Pb3Mg2S3Se2 [#166], +2% biaxial strain in the (10-10) plane by rev-vdW-DF2 → calculated VBM–CBM gap 0.46 eV
Al4Zn3La2Ag [#115] by PET-MAD-S 1.6 (machine-learned potential) → GH 37.67 GPa, E_VRH 97.01 GPa, stiffness matrix element C11 127.3 GPa, stiffness matrix element C12 32.83 GPa, stiffness matrix element C13 66.10 GPa, stiffness matrix element C33 101.1 GPa
NiIrMo2 [#47] by MACE-MPA-0 (machine-learned potential) → ΔEf -0.15 eV/atom
BiLi2KS4 [#121] by GGA-PBEsol → stiffness matrix element C13 17.53 GPa, stiffness matrix element C33 26.29 GPa, stiffness matrix element C44 13.31 GPa, ν_VRH 0.285, polycrystalline longitudinal sound velocity 3.575 km/s, transverse sound velocity vt of the polycrystalline aggregate 1.958 km/s